Computed values

amorphous gallium zinc oxide with an atomic Ga:Zn ratio of 1:5, Zn atom (bonded to 4 O; 3.47 Å from the defect) at an O vacancy holding one H (charge +1; as H on metal; the missing O was bonded to 1 Ga and 3 Zn; nearest metals Zn at 1.9 Å, Ga at 2.0 Å, Zn at 2.0 Å, Zn at 2.4 Å and Zn at 3.1 Å) by DFT-r2SCAN (remark: not checked against measurements; a learned potential made the glass; without the cell's charged background, about 0.2 eV higher per unit of positive charge; with the core hole its sign may differ) → initial-state Zn 1s binding-energy shift (relative to its element's mean in the defect-free film) 0.14 eV, initial-state Zn 1s binding-energy shift (relative to the same atom without the defect) 0.20 eV